First-principles data

[DFT-PBEsol] half-Heusler TiPtGe, (110) surface, 4.2 Å thick: surface formation energy = 1.99 J m⁻²
[hybrid DFT (HSE06)] Rb3CuO2 (P21/c), neutral O vacancy (6-fold site), 24-atom cell: calculated largest gap near E_F = 1.828 eV, calculated ε(lowest unoccupied) − ε(highest occupied) = 1.828 eV
[PET-MAD-S 1.6 (machine-learned potential)] Nb6CN2 (P312): B_0 = 217 GPa
[DFT-PBEsol] In2AlGaO6 (Cm): m_e* = 0.25 m₀
[r2SCAN+D3(BJ)] LaPt3Si (Pmm2, #25), germanium dopant on a silicon site, substituted fraction x = 1/6 (remark: doubtful: it includes the strain energy of another functional's geometry): energy of substitution = 0.83 eV
[DFT-PBE] HfZrO4 (P21), (100) surface, 10.2 Å film: mean nearest-neighbour distance = 2.042 angstrom, separation of the film's two opposite outermost atomic planes = 9.376 angstrom, minimum nearest-neighbour distance = 1.951 angstrom
[PET-OMat-S (machine-learned potential)] Sn6SiGe3 (Pm): longitudinal wave velocity of the polycrystalline aggregate = 3.864 km s⁻¹, isotropic aggregate V_S = 2.256 km s⁻¹, elastic Debye temperature θ_D = 237.4 K
[DFT-PBEsol] hexagonal close-packed Al, neutral single vacancy, cell size N_atoms = 36: mean radial displacement of the defect's first coordination shell (positive outward) = -0.029 angstrom, largest atomic shift in the host crystal = 0.038 angstrom
[DFT-PBEsol] MgSnAs2 (R3m, #160), (11-20) surface, 8.6 Å thick: E_vac − E_VBM = 5.13 eV
[DFT-PBEsol] GeSb2Se2Te2 (R-3m, #166), (10-11) surface, 10.6 Å thick: electron affinity (EA) = 4.47 eV
[DFT-PBE] LiNbS3 (R3c, #161): m_e* = 0.64 m₀
[DFT-PBE] Rh, slab model of the (111) surface, ~9 Å thick, outermost Rh replaced by Co: net spin moment = 1.36 μB per atom
[DFT-PBEsol] Ru2PtNi (P3m1, #156), (11-20) surface, 4.0 Å thick: net spin moment = 0.16 μB per atom
[DFT-PBEsol] Na4IrO4 (I4/m, #87), (001) surface, 4.7 Å thick: work function Φ = 3.11 eV
[DFT-PBE] AgPS3 (C2/m, #12): heat of formation = -0.17 eV atom⁻¹
[DFT (LDA)] rock-salt GdSb, (001) surface, 15.3 Å thick: maximum spin magnetic moment on a single atom = 6.781 μB
[MACE-MPA-0 (machine-learned potential)] Ni6AuCu2Sn3 (P-3m1, #164): heat of formation = -0.13 eV atom⁻¹
[DFT-PBE] LiTiO2 (I41/amd): heat of formation = -2.63 eV atom⁻¹
[DFT-PBEsol] CsRbZrF6 (P3m1): m_e* = 2.99 m₀
[DFT-PBEsol] CaC2-I, (110) surface, 10.8 Å thick: electron affinity (EA) = 3.73 eV
[DFT (LDA)] Zr2TiSe6, neutral zirconium vacancy in a sheet, cell size N_atoms = 36 (remark: doubtful: the moment doesn't fit the electron count, so bands are partly filled on this k-mesh): net μ_spin per cell = 1.5 μB, maximum spin magnetic moment on a single atom = 0.251 μB
[PET-OMAD-S (machine-learned potential)] ordered Al0.5Ga0.5As (Cm, #8), (010) surface, 17.9 Å thick: surface formation energy = 0.65 J m⁻²
[DFT (r2SCAN)] ordered Ge0.5Si0.5O2 (Cmmm, #65), nitrogen dopant on an oxygen site (next to 2 Ge and 1 Si), substituted fraction x = 1/16: net μ_spin per cell = 1 μB
[PBE+D3(BJ)] Sn2GeSe6 (C2/m), sheet, 1 layer: heat of formation = -0.19 eV atom⁻¹
[rev-vdW-DF2] Hf3SeS5 (P31m): m_e* = 0.55 m₀
[PBE+D3(BJ)] MoVS3Te (Pm, #6), two-dimensional crystal, layer count 2: net spin moment = 0.05 μB per atom
[DFT-PBEsol] Al5GaN6 (P31m, #157), (10-10) surface, 9.4 Å thick: calculated smallest valence-to-conduction band gap at the same k-point = 2.814 eV
[DFT-PBEsol] Sr4BiSb (I4mm, #107), (100) surface, 10.0 Å thick: surface formation energy = 0.49 J m⁻²
[DFT (r2SCAN)] rutile-type CaBr2, (001) surface, 11.0 Å thick: E_vac − E_VBM = 6.63 eV
[rev-vdW-DF2] Pb3CSe (P3m1, #156), two-dimensional crystal, 1 layer thick: heat of formation = 0.55 eV atom⁻¹
[DFT-PBEsol] ScInGaAlS6 (Cm): mean separation ⟨d⟩ between indium and its 5 closest neighbors = 2.563 angstrom, mean separation ⟨d⟩ between scandium and its 5 closest neighbors = 2.557 angstrom
[DFT (LDA)] ScNbCo2Sb2 (R3m, #160), titanium dopant on a scandium site, substituted fraction x = 1/4: energy of substitution = 1.06 eV